Computed values

With DFT-PBEsol, we obtain for LiMgIr in P63/mmc a volume per atom of 14.2 Å3/atom.

With r²SCAN+rVV10, we obtain for AgBi₂S₃Cl in No. 11 a crystal density of 6.74 g cm⁻³, a formation energy ΔE_cp relative to the most competing phases of -9 meV atom⁻¹ and a crystal binding energy relative to isolated atoms of 3.25 eV per atom.

With DFT-r2SCAN, we obtain for CaTi(BO₃)₂ in No. 148 a net spin moment of 0.00 μB per atom.

Calculations on NbTe₄I in No. 12 with r²SCAN+D4 yield a formation energy of -0.37 eV per atom.

With G₀W₀@r²SCAN, we obtain for NaLi₂AlAs₂ in No. 122 (start: r²SCAN) a minimum direct G0W0 band gap (r2SCAN starting point) of 2.57 eV and an E_g,dir − E_g (G0W0 on r2SCAN) of 0.00 eV.

Calculations on RbCl₅ in No. 42 with r²SCAN+rVV10 yield a volume per atom of 31.1 Å3/atom.

With r²SCAN+rVV10, we obtain for Mg₃SbN in No. 221 (remark: without LO-TO splitting) a highest optical phonon frequency at Γ of 465 cm⁻¹.

With r²SCAN+D4, we obtain for TiO(C₂O₄) in No. 44 an ε(0) of 9.0.

With r²SCAN, from the optical spectrum, we obtain for Li₁₉Cu₆Cl₁₇ in No. 65 a free-carrier plasma energy of 2.12 eV.

With DFT-r2SCAN, we obtain for Ba2UO2Cl2F4 in C2/m a formation energy of -3.53 eV per atom.

With DFT-r2SCAN, we obtain for hexagonal Laves phase Mg₂Ir₃Si a volume per atom of 15.3 Å3/atom.

With r²SCAN, averaged at 300 K, we obtain for TlBa2TaO6 in R-3 a ⟨m_h*⟩ of 0.89 m_0.